DFT results

cubic Cu3Sn2Si3P6 (space group #217) was studied in DFT-PBEsol, where its bulk modulus equals 89 GPa. Within DFT-r2SCAN, the hexagonal Cu3Al(0001) surface (space group #194) is found to have a surface energy of 1.52 J/m². Within r²SCAN+rVV10, tetragonal Tb5BS4 (space group #87) is found to have a spin polarisation of the current, negative for the minority spin of 0.00 %, a root-mean-square Fermi velocity of 7.33 10⁵ m/s, a lowest plasma frequency of any direction of 3.97 eV, a resistivity times mean free path of 20.8 10⁻¹⁶ Ω m², a resistivity times mean free path, along the best axis of 17.5 10⁻¹⁶ Ω m² and a resistivity times mean free path, along the worst axis of 22.9 10⁻¹⁶ Ω m². Within DFT-r2SCAN, tetragonal K2NaAu2 (space group #136) is found to have a density of 5.21 g/cm³, a cohesive energy of 2.16 eV/atom and a states at Fermi level of 0.212 per eV per atom. ZnSb2O4 (space group P42/mbc) was studied in DFT-r2SCAN, where its shear modulus equals 18 GPa and its Young's modulus equals 49 GPa. the orthorhombic Cs2Zn3Te4(010) surface (space group #72) was studied in DFT-r2SCAN, where its surface energy equals 0.23 J/m². Within r²SCAN+rVV10, monoclinic Sr3SnI2 (space group #15) is found to have a magnetic moment of 0.00 μB per atom. Within DFT-HSE06, tetragonal Ag2HgSiTe4 (space group #82) is found to have a calculated least direct gap of 1.12 eV. FeAu2RhO4 (space group R-3m) (temperature: 300) was studied in Boltzmann equation in PET-OMat, on a structure that the potential relaxed and DFT didn't, where its share of the lattice thermal conductivity that is tunnelling between modes at 300 K by the Boltzmann equation in a learned potential equals 0.50 %, its share of the heat-carrying phonons' scattering that is by four-phonon collisions at 300 K by the Boltzmann equation in a learned potential equals 14.1 %, its free path beyond which half of the heat is carried at 300 K by the Boltzmann equation in a learned potential equals 72.1 nm, its lattice thermal conductivity along a at 300 K by the Boltzmann equation in a learned potential equals 25.86 W/(m K), its lattice thermal conductivity along b at 300 K by the Boltzmann equation in a learned potential equals 25.86 W/(m K) and its lattice thermal conductivity along c at 300 K by the Boltzmann equation in a learned potential equals 29.81 W/(m K). Within DFT-r2SCAN, cubic YZrN2 (space group #227) is found to have a contrast of the reflectance between polarisations at 555 nm of 0 points. Within r²SCAN+rVV10, monoclinic MgIn2Se2S2 (space group #10) is found to have a bulk modulus of 57 GPa. orthorhombic BiNbOF6 (space group #39) was studied in r²SCANh, where its magnetic moment equals 0.00 μB per atom.